{"formula": "gas-phase reaction CH3CH2OH + cyclo[CH2SiH2CH2SiH2] → CH3CH2OSiH2CH2SiH2CH3", "case": "second reactant: a molecular model of a carbosilane ring of two Si; surface modeled: a low-k organosilicate", "xc": "PW6B95-D3(BJ)//ωB97X-D3(BJ)", "remark": "not checked against measurements", "ΔH_rxn at 298 K [kJ/mol]": -173.2}
{"formula": "(411) twin boundary in θ-CuAl2", "xc": "DFT (PBEsol)", "remark": "not checked against measurements", "work of separation [J/m²]": 2.46}
{"formula": "one Hf atom on a perfect, vacancy-free 1T-PtSe2 ML sheet (freestanding)", "xc": "rev-vdW-DF2 on r2SCAN+rVV10 geometries", "remark": "not checked against measurements; may not be converged", "cross-layer diffusion barrier starting at the landing site [eV]": 1.35}
{"formula": "the gas-phase protolysis MoOCl4 + (CH3)2NNH2 → MoO(CH3N(CH3)NH)Cl3 + HCl", "xc": "CCSD(T)//ωB97X-D3(BJ)", "remark": "the same calculation in ωB97M-V missed its lab check on transition metals' reaction enthalpies", "ΔH_rxn at 298 K [kJ/mol]": -85.8}
{"formula": "t-phase Hf0.5Zr0.5O2 (P42/nmc) with 12.5% Al (cation-site basis) and 3.12% compensating O vacancies (O-site basis)", "case": "stress-free, Hf14Zr14Al4O62 SQS supercell, one configuration", "xc": "r2SCAN meta-GGA", "remark": "not checked against measurements; the tetragonal cell is distorted, and is tetragonal only on average", "minimum pseudocubic lattice parameter [Å]": 5.042, "intermediate pseudo-cubic cell parameter [Å]": 5.070, "longest edge of the pseudocubic cell [Å]": 5.156}
{"formula": "a-InGaZnO4 obtained at a quenching rate of 270 K ps⁻¹", "case": "mean spectrum of 8 random O atoms, defect-free, melt-quenched sample 1, broadened by 1 eV, energy scale aligned to the experimental peak of ZnO", "xc": "r2SCAN with half a core hole", "remark": "not checked against measurements; a learned potential made the glass", "maximum cross section σ_max of the sole O K-edge absorption peak [Mb]": 1.05}
{"formula": "TlAu5K3", "sg": "Imma", "case": "relaxed using the r2SCAN functional, a the shortest axis and b the longest", "xc": "LAK", "ρ₀λ product along a (constant mean free path approximation) [×10⁻¹⁶ Ω m²]": 26.2, "ρλ along the b axis at constant λ [×10⁻¹⁶ Ω m²]": 50.0, "(ρ₀λ)_c, constant mean free path [×10⁻¹⁶ Ω m²]": 49.3, "resistivity × mean free path (constant MFP, based on direction-averaged conductivity) [×10⁻¹⁶ Ω m²]": 38.3}
{"formula": "Al9Ni2Ba", "sg": "P6/mmm", "case": "cell and coordinates from the r²SCAN meta-GGA", "xc": "r2SCAN + SOC", "areal ballistic conductance for transport normal to the (0001) plane [×10¹⁵ S/m²]": 0.430, "areal ballistic conductance for transport normal to the (10-10) plane [×10¹⁵ S/m²]": 0.377, "areal ballistic conductance for transport normal to the (11-20) plane [×10¹⁵ S/m²]": 0.377, "areal ballistic conductance for transport normal to the (10-11) plane [×10¹⁵ S/m²]": 0.423}